Computed values

Crystal, Space group, Method, Remark, Result
ordered In0.5GaAl0.5S3, Cm, SevenNet-0 (machine-learned potential), doubtful: it relaxed to a cell whose proportions differ from the given one's by over 8%, Hill shear modulus 10.75 GPa; modulus of elasticity (Hill average) 26.74 GPa; VRH Poisson's ratio 0.244; longitudinal sound velocity vl (polycrystalline) 3.100 km s⁻¹; transverse sound velocity vt of the polycrystalline aggregate 1.804 km s⁻¹; θD from the mean sound velocity 207.1 K
ordered Hf0.5Ti0.5C, P4/mmm, PET-MAD-S 1.6 (machine-learned potential), -, Hill shear modulus 176.5 GPa; modulus of elasticity (Hill average) 418.7 GPa; elastic stiffness c11 457.4 GPa; elastic stiffness c12 127.4 GPa; elastic stiffness c13 84.87 GPa; elastic stiffness c33 489.9 GPa
Sr3HfSn2O9, P4/mmm, SevenNet-0 (machine-learned potential), -, Hill shear modulus 84.46 GPa; modulus of elasticity (Hill average) 212.7 GPa; elastic stiffness c11 284.9 GPa; elastic stiffness c12 74.96 GPa; elastic stiffness c13 79.57 GPa; elastic stiffness c33 284.8 GPa
Sr2HfNbO6, P4/mmm, SevenNet-0 (machine-learned potential), -, Hill shear modulus 71.96 GPa; modulus of elasticity (Hill average) 187.9 GPa; elastic stiffness c11 303.5 GPa; elastic stiffness c12 85.74 GPa; elastic stiffness c13 91.12 GPa; elastic stiffness c33 305.0 GPa